## ordered Al₀.₅In₀.₅O (space group I4mm)
PBEsol results
cell volume per atom: 15.0 Å³/atom